| formula | symmetry | system | method | remark | κ_lat(300 K) at a defect concentration of 1×10¹⁷ cm⁻³ [W/mK] | lattice thermal conductivity at room temperature for a defect concentration of 1 × 10¹⁸ cm⁻³ [W/mK] | κ_L at room temperature with 1 × 10¹⁹ defects/cm³ [W/mK] | phononic thermal conductivity at room temperature with 1 × 10²⁰ defects per cubic centimeter [W/mK] |
|---|---|---|---|---|---|---|---|---|
| 4H-SiC | P6_3mc, no. 186 | I atom occupying a C lattice site (I_C), 4H polytype, hexagonal (h) C site, charge +3, no free-carrier scattering, averaged over directions | r²SCAN + T-matrix and Boltzmann transport | this method missed its lab check on dopants that give free carriers; the defect's scattering is probably a little low | 422 | 387 | 292 | 138 |